a-GaZnO (Ga:Zn = 2:1), O atom (bonded to 2 Ga and 1 Zn; 2.95 Å from the defect) at interstitial H (charge -1; as a hydroxyl; nearest metals Ga at 2.5 Å, Ga at 2.5 Å, Zn at 2.9 Å, Ga at 3.0 Å and Ga at 3.2 Å); r2SCAN (remark: such values missed their lab check; a learned potential made the glass; metals trap two of the electrons, and in HSE06 such forms are almost never as stable as charge +1; includes a lasting rearrangement of the glass); quadrupole coupling C_Q of ¹⁷O: 4.43 MHz; field-gradient asymmetry η: 0.35